Crystal & Case & Method & Remark & Result \\
\hline
H-covered Si(110) with one adatom bound to each topmost Si & etch step (*Si)(*SiH)2Si• + CHF3(g) → (*Si)(*SiH)2SiF + CHF2(g) (the dangling bond taking F from CHF3), 1.25 nm² cell & HSE06-D3(BJ)//r2SCAN+rVV10 & this method missed its lab check on barriers; semilocal DFT tends to lower or remove radicals' barriers & activation barrier (from the adsorbed state) 1.44 eV; transition-state energy (relative to the separated reactants) 1.27 eV; reverse barrier (from the adsorbed products) 1.60 eV; overall barrier (largest rise from any state to a later one, desorption included) 1.44 eV \\
low-cristobalite SiO2(101) (single-silanol coverage: 4.9 nm⁻²) & band of the O-H stretch of OH bonded to Hf (the 2nd highest in wavenumber of 3 such; one mode per cell) at the reacting site after the step O-Hf(C5H5)(OH)2* + H2O → O-Hf(OH)3* + CpH (earlier: HfCp(NMe2)3 binds at O-H and loses NMe2 as HNMe2, then H2O replaces the grafted group's NMe2 with OH, releasing HNMe2 (twice)), 1.6 nm² cell & rev-vdW-DF2 & not checked against measurements; the product may have lower forms & infrared intensity (per cell, field normal to the surface) 13 km/mol \\